Calculated properties

We ran HSE06-D3(BJ)//r2SCAN+rVV10 with a ωB97M-V cluster correction on the etch step (*O)2SiF2 + HF(g) + H2O(g) → (*O)SiF3 + *OH + H2O(g) (HF breaking the Si-O back bond, with H2O as the proton's relay; once the site has reacted with 1 HF) on non-crystalline SiO2 with free OH at an areal density of 1.4 nm⁻² (site: Si, initial bonds: F 1.58 Å, F 1.58 Å, O 1.59 Å, O 1.61 Å, bond broken: 1.61 Å, cell area: 1.45 nm²) (remark: not checked against measurements; one patch of a glass that a learned potential made; one site of one small amorphous model; the surface is metastable, as it has a lower form) and found that its co-adsorption energy of both molecules before reaction (negative if bound) is -1.20 eV and its reaction energy (from the separated reactants to the adsorbed products, before desorption) is -1.41 eV.